At the r²SCAN+rVV10 level, NaCl-type KH(100)/anosovite-type Ta₃N₅(001) shows a work of separation of 1.43 J/m², a shortest distance across of 1.84 Å and an interface dipole of -2.17 eV.
At the r²SCAN+rVV10 level, cubic PbS(100)/cubic K₂PtCl₆(100) shows a work of separation of 0.201 J/m², a shortest distance across of 3.29 Å and an interface dipole of 0.210 eV.
At the r²SCAN+rVV10 level, rhombohedral HgIn(011̄2)/cubic Fe(110) shows a work of separation of 2.37 J/m², a shortest distance across of 2.61 Å and a contact potential of -1.01 eV.
According to r²SCAN+rVV10, the LiOH bilayer has a work of separation of 0.303 J/m², a shear stiffness of 6.02 GPa/nm and a gap between the layers' outermost nuclei of 0.581 Å.
At the r²SCAN+rVV10 level, two-layer antimony shows a work of separation of 0.349 J/m², a shear stiffness of 79.0 GPa/nm and a gap between the layers' outermost nuclei of 2.43 Å.
At the r²SCAN+rVV10 level, CsCl-type ErMg(100)/hexagonal WC(101̄1) shows a work of separation of 4.02 J/m², a shortest distance across of 2.43 Å and a contact potential of -1.11 eV.
According to r²SCAN+rVV10, Pa-3 PtP2(100) on I41/amd Mg2NF(001) has a work of separation of 1.46 J/m², a shortest distance across of 1.80 Å and an interface dipole of 2.85 eV.
At the r²SCAN+rVV10 level, I4/mmm Ba2SnO4(001) on F-43m GaAs(100) shows a work of separation of 1.01 J/m², a shortest distance across of 1.94 Å and an interface dipole of -3.25 eV.
At the r²SCAN+rVV10 level, orthorhombic Ag₂SO₄(011)/palmierite-type Ba₃V₂O₈(011̄2), fit 2 shows a work of separation of 1.07 J/m², a shortest distance across of 2.09 Å and an interface dipole of 1.52 eV.
According to r²SCAN+rVV10, hexagonal MoTe₂(0001)/orthorhombic LaYO₃(110) has a work of separation of 0.340 J/m², a shortest distance across of 3.36 Å and an interface dipole of 0.729 eV.
At the r²SCAN+rVV10 level, rhombohedral MgAl₂Se₄(0001)/hexagonal MoSe₂(0001) shows a work of separation of 0.250 J/m², a shortest distance across of 3.68 Å and an interface dipole of -0.111 eV.
According to r²SCAN+rVV10, tetragonal HgCdTe₂(100) [zincblende (110)]/orthorhombic Bi₂S₃(100) has a work of separation of 0.220 J/m², a shortest distance across of 2.71 Å and an interface dipole of 0.00857 eV.
At the r²SCAN+rVV10 level, Tl(0001) on YPO4(100) (zircon structure) (remark: this method failed a lab check: a work of adhesion's change between two substrates) shows a work of separation of 0.490 J/m², a work of adhesion (at most twice the metal's surface energy) of 0.487 J/m² and a contact angle of 87.8 degrees.
According to r²SCAN+rVV10, P63/mmc La(0001) on Fm-3m CoSi2(111) has a work of separation of 3.76 J/m², a shortest distance across of 2.97 Å and a contact potential of -1.84 eV.
At the r²SCAN+rVV10 level, I4/mmm La2O2Te(101) on P-3m1 MgCl2(0001) shows a work of separation of 0.256 J/m², a shortest distance across of 3.27 Å and an interface dipole of 0.0606 eV.
According to r²SCAN+rVV10, tetragonal Sm₂O₂Te(101)/cubic AlP(110) has a work of separation of 0.835 J/m², a shortest distance across of 1.78 Å and an interface dipole of -2.38 eV.
At the r²SCAN+rVV10 level, monoclinic SrSiO₃(100)/tetragonal Ba₂HfS₄(001), fit 2 shows a work of separation of 0.545 J/m², a shortest distance across of 2.55 Å and an interface dipole of -0.763 eV.
At the r²SCAN+rVV10 level, wurtz-stannite Cu₂MgSiSe₄(010)/rhombohedral Bi₂Te₃(0001) shows a work of separation of 0.245 J/m², a shortest distance across of 3.58 Å and an interface dipole of -0.0261 eV.
According to r²SCAN+rVV10, I-42d SiO2(001) on I-42m Ag2BaGeS4(001) has a work of separation of 1.44 J/m², a shortest distance across of 2.17 Å and an interface dipole of 4.57 eV.
At the r²SCAN+rVV10 level, body-centered cubic Na(100)/rhombohedral Sb(011̄5), fit 4 shows a work of separation of 0.735 J/m², a shortest distance across of 3.03 Å and a contact potential of -1.47 eV.
At the r²SCAN+rVV10 level, δ-TaNi₃(001)/cubic TiN(100) shows a work of separation of 2.60 J/m², a shortest distance across of 1.91 Å and a contact potential of 2.10 eV.
According to r²SCAN+rVV10, Pm-3m TiRu(110) on Fm-3m SnTe(100) (remark: this method failed a lab check: work of separation) has a work of separation of 2.38 J/m².
According to r²SCAN+rVV10, orthorhombic Na₂S₅(110)/tetragonal AlGaAs₂(100) [zincblende (110)], fit 2 has a work of separation of 0.606 J/m², a shortest distance across of 2.20 Å and an interface dipole of -1.45 eV.
According to r²SCAN+rVV10, orthorhombic PtGeSe(010)/cubic PbS(100) has a work of separation of 0.508 J/m², a shortest distance across of 3.10 Å and an interface dipole of 0.512 eV.